Simulation summary

monoclinic hafnium oxide [P21/c, no. 14], W incorporated on the Hf sublattice complexed with La incorporated on the Hf sublattice, charge +1, atom: O with 1 W at 1.86 Å, 1 Hf at 2.23 Å and 1 La at 2.48 Å, 1.9 Å from the defect; r²SCAN ΔSCF (remark: such values missed their lab check); oxygen 1s core-electron binding energy minus its value at the same site in the defect-free lattice: 0.78 eV; O 1s XPS chemical shift vs. the mean of all oxygen sites in the defect-free crystal: 0.54 eV; initial-state term of ΔE_B(O 1s) (defective minus perfect crystal, same site): 1.27 eV; ΔE_B(O 1s) due to final-state effects (vs. the same site in the pristine host): -0.49 eV
amorphous InZnO_x (In/Zn = 1/1), O atom (neighbours Zn at 1.95 Å (which has 4 O), Zn at 2.00 Å (5 O), In at 2.20 Å (6 O), In at 2.35 Å (6 O)), defect-free, quenched sample 6; r²SCAN ΔSCF (remark: not checked against measurements; a learned potential made the glass); core-electron binding energy shift ΔCEBE of O 1s from the O mean in the defect-free film: -0.26 eV
amorphous InGaO_x (In/Ga = 3/1), O atom (of a hydroxyl; neighbours In at 2.25 Å (which has 5 O), In at 2.28 Å (6 O), In at 2.36 Å (7 O); H at 1.013 Å; 1.01 Å from the defect) at interstitial H (charge -1; as a hydroxyl; nearest metals In at 2.5 Å, In at 2.5 Å, In at 2.6 Å, In at 2.8 Å and In at 3.2 Å); r²SCAN ΔSCF (remark: a learned potential made the glass; metals trap two of the electrons, and in HSE06 such forms are almost never as stable as charge +1; includes a lasting rearrangement of the glass; without the cell's charged background, about 0.2 eV higher per unit of positive charge); core-electron binding energy shift ΔCEBE of O 1s from the O mean in the defect-free film: 0.50 eV
InGaZnO4 in the amorphous phase, O atom (neighbours Ga at 1.87 Å (which has 4 O), Zn at 1.95 Å (4 O), Zn at 2.24 Å (5 O), In at 2.26 Å (6 O); 2.58 Å from the defect) at an O vacancy (charge +2; the missing O was bonded to 1 In, 1 Ga and 2 Zn; nearest metals Zn at 2.2 Å, Zn at 2.4 Å, Ga at 2.5 Å, In at 2.6 Å and Ga at 3.5 Å); HSE06 ΔSCF on r²SCAN geometries (remark: not checked against measurements; a learned potential made the glass; without the cell's charged background, about 0.2 eV higher per unit of positive charge); core-electron binding energy shift ΔCEBE of O 1s from the O mean in the defect-free film: 0.48 eV
amorphous Ga-Zn oxide (Ga:Zn = 2:1), O atom (of a hydroxyl; neighbours Ga at 1.87 Å (which has 4 O), Ga at 1.96 Å (3 O); H at 0.969 Å; 0.97 Å from the defect) at an O vacancy holding two H (charge +2; as one H on metal and a hydroxyl; the missing O was bonded to 2 Ga and 1 Zn; nearest metals Ga at 1.8 Å, Ga at 1.9 Å, Zn at 3.2 Å, Ga at 3.4 Å and Ga at 3.5 Å); LAK ΔSCF on r²SCAN geometries (remark: a learned potential made the glass; without the cell's charged background, about 0.2 eV higher per unit of positive charge); core-electron binding energy shift ΔCEBE of O 1s from the O mean in the defect-free film: 2.12 eV
1L WS2 covered by amorphous HfO2, O atom (bonded to 1 H at 0.96 Å and 3 Hf at 2.22 to 2.33 Å; bonded to the added H; 6.0 Å into the amorphous HfO2 from the interface) at interstitial H (charge +1; 5.8 Å into the amorphous HfO2 from the interface) in a stack; PBEsol ΔSCF on HSE06+D3(BJ) geometries (remark: atoms' shifts narrowly missed their lab check; one small model of the interface); O 1s XPS peak shift toward higher binding energy from the average position inside the amorphous HfO2 before the defect is introduced: 1.75 eV; initial-state part of ΔE_B(O 1s) w.r.t. the mean E_B of interior sites in amorphous HfO2 with the defect absent: 1.05 eV; final-state contribution to the O 1s core-level shift relative to the mean line inside defect-free amorphous HfO2: 0.70 eV
amorphous oxide with a metal composition of In:Ga:Zn = 2:1:2, O atom (neighbours Zn at 1.88 Å (which has 4 O), Zn at 1.88 Å (4 O), In at 2.03 Å (5 O); 2.48 Å from the defect) at interstitial H (charge -1; as H on metal; nearest metals In at 1.8 Å, In at 2.0 Å, Zn at 2.4 Å, Zn at 2.7 Å and In at 3.2 Å); HSE06 ΔSCF on r²SCAN geometries (remark: not checked against measurements; a learned potential made the glass; usually not the lowest form at this charge; without the cell's charged background, about 0.2 eV higher per unit of positive charge); core-electron binding energy shift ΔCEBE of O 1s from the O mean in the defect-free film: -0.81 eV
orthorhombic Hf0.5Zr0.5O2(100) film on an amorphous SiO2 substrate, O atom (bonded to 2 Zr at 2.01 to 2.25 Å and 1 Hf at 2.08 Å; 2.4 Å from the defect's centre; 3.1 Å into the orthorhombic Hf0.5Zr0.5O2 from the interface) at an O vacancy (charge +2; 4.5 Å into the orthorhombic Hf0.5Zr0.5O2 from the interface) in a stack; PBEsol ΔSCF on HSE06 geometries (remark: atoms' shifts narrowly missed their lab check; one small model of the interface; the alloy is an ordered stand-in; includes a wider rearrangement of the stack); O 1s core-level shift vs. the average line in pristine orthorhombic Hf0.5Zr0.5O2: 0.09 eV; ground-state part of the O 1s core-level binding-energy shift vs. the average line in pristine orthorhombic Hf0.5Zr0.5O2: 0.15 eV; total minus initial-state O 1s binding-energy shift, both referenced to the average inside orthorhombic Hf0.5Zr0.5O2 without the defect: -0.06 eV